DFT results

When the pair formed by an off-center S_Al substitutional defect and an interstitial O atom in aluminum (space group Fm-3m, No. 225) (108-site supercell, O–S distance 2.79 Å, no shared host neighbors, O coordinated by 3 Al and S by 3 Al) is calculated with RPBE on rescaled r²SCAN geometries (remark: not checked against measurements; may include binding to the vacancy beside S), the binding energy Eb (positive values indicate an attractive interaction) is 0.126 eV. We ran r2SCAN meta-GGA on the Ti_Ru–P_Ru defect pair in ruthenium (space group P6_3/mmc, No. 194) (separated by 4.06 Å, their lattice sites by 4.27 Å, 3 host atoms adjacent to both, 96-site supercell) (remark: this method missed its lab check on indium's pairs in Cu and Ag; the interaction reaches far, so further shells and periodic images may matter) and found that its binding energy Eb (positive values indicate an attractive interaction) is -0.219 eV. We ran r2SCAN meta-GGA on the Ti_Mo–S_Mo defect pair in molybdenum (space group Im-3m, No. 229) (supercell of 108 sites, pair 2.47 Å apart on sites 2.73 Å apart, no host atom adjacent to both) (remark: this method missed its lab check on indium's pairs in Cu and Ag) and found that its binding energy Eb (positive values indicate an attractive interaction) is -0.022 eV. When the Ta_Cu–S_Cu defect pair in copper (space group Fm-3m, No. 225) (supercell, N_sites = 108) is calculated with r2SCAN meta-GGA (remark: this method missed its lab check on indium's pairs in Cu and Ag; the interaction reaches far, so further shells and periodic images may matter), the binding energy Eb in the most energetically favorable arrangement identified (positive values indicate attraction) is 0.286 eV.